Computed values

crystal	symmetry	functional	result
SrScF5	Immm	DFT (r2SCAN)	elastic constant (C44) 7.1 GPa; elastic constant (C55) 7.2 GPa; elastic constant (C66) 36.5 GPa
MnP-type WP	Pnma	DFT (r2SCAN)	colour CIELAB (L*) 78; colour CIELAB (a*) 1; colour CIELAB (b*) 4; colour CIELAB (C*) 5
Ni2ScTe3	P2_1/m	r2SCAN+rVV10	states at Fermi level with spin-orbit coupling 0.69 per eV per atom
Co2MnSn	Fm-3m	DFT (r2SCAN)	states at Fermi level with spin-orbit coupling 0.39 per eV per atom
MnInIBr2	P2_1/m	r2SCAN+U+rVV10	band centre from the valence band top (filled shells, I 5p) -2.21 eV; electrons per atom (filled shells, Br 4p) 5.5; band centre from the valence band top (filled shells, Br 4p) -3.07 eV
KCuMnS3	P2_1/m	DFT (r2SCAN)	mean Bader basin volume (K) 20.8 Å³; mean Bader basin volume (Cu) 11.9 Å³; mean Bader basin volume (Mn) 9.5 Å³; mean Bader basin volume (S) 26.4 Å³
RbCuBr6	P-1	r2SCAN+rVV10	volume 29.9 Å³ per atom
La3Cu2AgIn3	P-62m	DFT (r2SCAN)	electrons per atom (filled shells, La 5d) 2.2; band centre from the Fermi level (filled shells, La 5d) -1.96 eV; electrons per atom (filled shells, La 4f) 0.2; band centre from the Fermi level (filled shells, La 4f) -1.38 eV; electrons per atom (filled shells, Cu 3d) 9.7; band centre from the Fermi level (filled shells, Cu 3d) -3.17 eV
ordered Ge0.75Si0.25O2	P3_221	DFT (r2SCAN)	electrons per atom (filled shells, O 2p) 5.1; band centre from the valence band top (filled shells, O 2p) -2.10 eV
Co4N	Pm-3m	DFT (r2SCAN)	electrons per atom (filled shells, Co 3d) 7.7; band centre from the Fermi level (filled shells, Co 3d) -2.77 eV; electrons per atom (filled shells, N 2p) 4.3; band centre from the Fermi level (filled shells, N 2p) -7.27 eV
Chevrel-phase SnMo6Se8	-	DFT (r2SCAN)	field gradient Vzz (Sn) -8.10 ×10²¹ V/m²; field gradient's asymmetry (Sn) 0.00; field gradient Vzz (Mo) -2.66 ×10²¹ V/m²; field gradient's asymmetry (Mo) 0.86; quadrupole coupling size (Mo) 1.42 MHz; highest NQR line (Mo) 0.383 MHz
Sr8Mg	I4/mmm	DFT (r2SCAN)	interband ε2 (3 eV) 2.7; interband ε2 (5 eV) 1.3
Ba6Au3Ge	P21/m	DFT (r2SCAN)	volume 41.1 Å³ per atom
GdSeAt	Pmmn	r2SCAN+rVV10 shifted to the HSE06 gap	onset of direct absorption at 1 per μm 3.05 eV; theoretical onset above band gap 0.25 eV; onset of direct absorption at 10 per μm 3.23 eV; direct absorption at 589 nm 0.00 per μm; efficiency of an ideal solar cell 0.5 μm thick by direct absorption 4.1 %
Na2MnAuBr6	P1	r2SCAN+U+rVV10	net magnetic moment 0.40 μB per atom
VRh5In4	P4/mmm	DFT (r2SCAN)	mean Bader charge (V) 1.22 e; mean Bader charge (Rh) -0.77 e; mean Bader charge (In) 0.66 e